crystal & case & method & remark & log10 of the equilibrium fractional coverage by the intact molecule at 250 °C, ignoring reactions \\
\hline
methylated amorphous SiO2 (a model of SiOCH), with 2.8 Si-CH3 and 1.4 OH per nm² & HfI4 adsorbed, 1.45 nm² cell, gas at 10 Pa & transition-state theory on HSE06-D3(BJ)//r2SCAN+rVV10 & not checked against measurements; one patch of a glass that a learned potential made; the slab may have a lower form & -2.7 \\